Computed values

Sb2 Ti3 V3 (space group R32), recoil-free γ-ray resonance absorption by antimony-121 by r²SCAN → Sb isomer shift δ (vs. InSb) 3.21 mm/s, eQV_zz(Sb) -0.23 mm/s, zz component of the Sb electric-field-gradient tensor in its principal axis system 0.53 ×10²¹ V/m², quadrupole asymmetry parameter for antimony 0.85